First-principles data

* the reaction Ir(C2H5)(CO)3* → Ir(CO)3* + C2H5* on Ir(111): harmonic transition-state theory on rev-vdW-DF2 (remark: this method missed its lab check on barriers; a ligand is bound by another atom than usual; the barrier may be far too high, as the path may not begin at the reactant's lowest pose) log10 of the forward rate coefficient in s⁻¹ at 200 °C -0.6, log10 of the forward rate coefficient in s⁻¹ at 300 °C 1.9, log10 of the forward rate coefficient in s⁻¹ at 400 °C 3.7
* Rh(CH2CHCH2)2(CH2CHCH)* fragmentation step giving Rh(CH2CHCH2)2* + CH2CHCH* on a RhAl(110) slab with an Al/Rh mixed termination: harmonic transition-state theory on r2SCAN+rVV10//rev-vdW-DF2 (remark: the same calculation in rev-vdW-DF2 missed its lab check on barriers) log10 of the forward rate coefficient in s⁻¹ at 200 °C 10.5, log10 of the forward rate coefficient in s⁻¹ at 300 °C 11.2, log10 of the forward rate coefficient in s⁻¹ at 400 °C 11.6, log10 kb (s⁻¹ per site, unit coverages) at 300 °C 6.9
* CH3CCH* fragmentation step giving CH3C* + CH* on a NiAl(110) slab with an Al/Ni mixed termination: harmonic transition-state theory on r2SCAN+rVV10//rev-vdW-DF2 (remark: the same calculation in rev-vdW-DF2 missed its lab check on barriers) log10 of the forward rate coefficient in s⁻¹ at 200 °C -4.3, log10 of the forward rate coefficient in s⁻¹ at 300 °C -1.3, log10 of the forward rate coefficient in s⁻¹ at 400 °C 0.9, log10 kb (s⁻¹ per site, unit coverages) at 300 °C 4.2, log₁₀ of the surface reaction probability per collision from the gas phase at 300 °C 0.0
* N(CH3)3* + O* → CH3N(CH2)CH3* + OH* on Ru(0001): harmonic transition-state theory on rev-vdW-DF2 (remark: this method missed its lab check on barriers) log₁₀(k1/s⁻¹), forward step, per site with θ = 1 for each adsorbed reactant, T = 200 °C -2.3, log₁₀(k1/s⁻¹), forward step, per site with θ = 1 for each adsorbed reactant, T = 300 °C 0.3, log₁₀(k1/s⁻¹), forward step, per site with θ = 1 for each adsorbed reactant, T = 400 °C 2.2, log10 kb (s⁻¹ per site, unit coverages) at 300 °C 2.7
* reaction Rh(EtCp)* + O* → Rh* + cyclo[C(CH2CH3)(O)CHCHCHCH]* on Rh(211): harmonic transition-state theory on rev-vdW-DF2 (remark: this method missed its lab check on barriers; the saddle is only one stage's, and another may be higher; DFT didn't follow the whole path) log₁₀(k1/s⁻¹), forward step, per site with θ = 1 for each adsorbed reactant, T = 200 °C -9.5, log₁₀(k1/s⁻¹), forward step, per site with θ = 1 for each adsorbed reactant, T = 300 °C -5.7, log₁₀(k1/s⁻¹), forward step, per site with θ = 1 for each adsorbed reactant, T = 400 °C -3.0, log10 kb (s⁻¹ per site, unit coverages) at 300 °C 5.0
* the reaction SiF3CH3* → CH3* + SiF3* on Si-terminated TaSi2(10-12): harmonic transition-state theory on rev-vdW-DF2 (remark: this method missed its lab check on barriers) log10 of the forward rate coefficient in s⁻¹ at 200 °C -6.1, log10 of the forward rate coefficient in s⁻¹ at 300 °C -3.2, log10 of the forward rate coefficient in s⁻¹ at 400 °C -1.1, log10 kb (s⁻¹ per site, unit coverages) at 300 °C -4.5, log₁₀ of the surface reaction probability per collision from the gas phase at 300 °C -16.1
* reaction Ti(NH3)CpCl2* → Ti(NH2)CpCl2* + H* on N/Ti-terminated TiN(100): harmonic transition-state theory on RPBE//rev-vdW-DF2 log10 of the forward rate coefficient in s⁻¹ at 200 °C 2.2, log10 of the forward rate coefficient in s⁻¹ at 300 °C 3.9, log10 of the forward rate coefficient in s⁻¹ at 400 °C 5.0, log10 kb (s⁻¹ per site, unit coverages) at 300 °C -0.3
* conversion of surface-bound MoOCl3 and AlH3 into surface-bound AlH3Cl and MoOCl2 on Mo(110): harmonic transition-state theory on optB88-vdW//rev-vdW-DF2 (remark: the same calculation in rev-vdW-DF2 missed its lab check on barriers; only an estimate, as no saddle converged; further bonds break past the saddle) log₁₀(k1/s⁻¹), forward step, per site with θ = 1 for each adsorbed reactant, T = 200 °C 2.7, log₁₀(k1/s⁻¹), forward step, per site with θ = 1 for each adsorbed reactant, T = 300 °C 4.4, log₁₀(k1/s⁻¹), forward step, per site with θ = 1 for each adsorbed reactant, T = 400 °C 5.6
* dissociation of adsorbed SiClF3 into adsorbed SiClF2 and an adsorbed F atom on Ni-terminated δ-Ni2Si(100) (axes b < a < c): harmonic transition-state theory on RPBE//rev-vdW-DF2 (remark: DFT didn't follow the whole path; the reactant is unbound in this method, so this means little) log10 of the forward rate coefficient in s⁻¹ at 200 °C 1.2, log10 of the forward rate coefficient in s⁻¹ at 300 °C 3.1, log10 of the forward rate coefficient in s⁻¹ at 400 °C 4.4
* the reaction Al(CH3CH(CH2)CH3)3Cl* + Ti(CH3)Cl2* → Al(CH3CH(CH2)CH3)2Cl* + Ti(CH3CH(CH2)CH3)(CH3)Cl2* on Al-terminated Al3Ti(110): harmonic transition-state theory on RPBE//rev-vdW-DF2 log₁₀(k1/s⁻¹), forward step, per site with θ = 1 for each adsorbed reactant, T = 200 °C -4.2, log₁₀(k1/s⁻¹), forward step, per site with θ = 1 for each adsorbed reactant, T = 300 °C -1.5, log₁₀(k1/s⁻¹), forward step, per site with θ = 1 for each adsorbed reactant, T = 400 °C 0.4, log10 kb (s⁻¹ per site, unit coverages) at 300 °C -1.4
* CH2C(CH)N* → CH2CCH* + N* on the Al-terminated θ-CuAl2(001) surface: harmonic transition-state theory on r2SCAN+rVV10//rev-vdW-DF2 (remark: the same calculation in rev-vdW-DF2 missed its lab check on barriers; the surface itself rearranges) log10 of the forward rate coefficient in s⁻¹ at 200 °C -1.6, log10 of the forward rate coefficient in s⁻¹ at 300 °C 1.1, log10 of the forward rate coefficient in s⁻¹ at 400 °C 3.0
* acac loss from adsorbed CuO(acac), giving CuO* + acac*, on Cu(111), acac: acetylacetonate: harmonic transition-state theory on rev-vdW-DF2 (remark: this method missed its lab check on barriers; an earlier saddle may be higher) log10 of the forward rate coefficient in s⁻¹ at 200 °C 4.2, log10 of the forward rate coefficient in s⁻¹ at 300 °C 5.8, log10 of the forward rate coefficient in s⁻¹ at 400 °C 7.0, log10 kb (s⁻¹ per site, unit coverages) at 300 °C 12.6
* surface reaction SiI3N(CH3)2_ads → N(CH3)2_ads + SiI3_ads on tetragonal MoSi2(112), Si termination: harmonic transition-state theory on rev-vdW-DF2 (remark: this method missed its lab check on barriers; only an estimate, as no saddle converged; further bonds break past the saddle) log10 of the forward rate coefficient in s⁻¹ at 200 °C 7.7, log10 of the forward rate coefficient in s⁻¹ at 300 °C 8.8, log10 of the forward rate coefficient in s⁻¹ at 400 °C 9.6, log10 kb (s⁻¹ per site, unit coverages) at 300 °C -2.6, log₁₀ of the surface reaction probability per collision from the gas phase at 300 °C -0.7
* the reaction Al(CH3CH(CH2)CH3)F* → Al(CH3CH(CH2)CH3)* + F* on Al-terminated Al3Ta(110): harmonic transition-state theory on rev-vdW-DF2 (remark: this method missed its lab check on barriers) log10 of the forward rate coefficient in s⁻¹ at 200 °C 6.4, log10 of the forward rate coefficient in s⁻¹ at 300 °C 7.7, log10 of the forward rate coefficient in s⁻¹ at 400 °C 8.6
* C2H4* → CH2CH* + H* on the Si-terminated C54-TiSi2(111) surface: harmonic transition-state theory on rev-vdW-DF2 (remark: this method missed its lab check on barriers) log10 of the forward rate coefficient in s⁻¹ at 200 °C 6.9, log10 of the forward rate coefficient in s⁻¹ at 300 °C 7.9, log10 of the forward rate coefficient in s⁻¹ at 400 °C 8.7, log10 kb (s⁻¹ per site, unit coverages) at 300 °C 7.1, log₁₀ of the surface reaction probability per collision from the gas phase at 300 °C -2.0
* the reaction NH3* + F* → NH2* + HF* on Si-terminated PtSi(011) (axes b < a < c): harmonic transition-state theory on rev-vdW-DF2 (remark: this method missed its lab check on barriers; the saddle is mainly another motion than the bond's breaking) log₁₀(k1/s⁻¹), forward step, per site with θ = 1 for each adsorbed reactant, T = 200 °C -1.9, log₁₀(k1/s⁻¹), forward step, per site with θ = 1 for each adsorbed reactant, T = 300 °C 0.7, log₁₀(k1/s⁻¹), forward step, per site with θ = 1 for each adsorbed reactant, T = 400 °C 2.5, log10 kb (s⁻¹ per site, unit coverages) at 300 °C 11.8